NaBiTiSnO6 (space group R3), -2% uniaxial strain along [11-20] by PET-OMat-S (machine-learned potential) -> volume per atom 13 Å3/atom
Rb2AuAlF6 (space group Fm-3m) by revPBE+D3(BJ) -> volume per atom 17 Å3/atom
1T-SnS2, -0.8% isotropic strain within the (0001) plane by PBE+D3(BJ) -> volume per atom 22 Å3/atom
NbMnFe4 (space group P63mc) by DFT (PBEsol) -> volume per atom 12 Å3/atom
TaRu2Ag (space group Fm-3m), at 20 GPa by DFT (PBE) -> volume per atom 15 Å3/atom
PtNi3Si4 (space group Pm) by DFT (PBE) -> volume per atom 13 Å3/atom
Sr2CoCr2O6 (space group I4/mmm) by PBE+U -> volume per atom 13 Å3/atom
Zn2SeTe (space group R3m), +1% strain applied along the [0001] axis by DFT (PBEsol) -> volume per atom 25 Å3/atom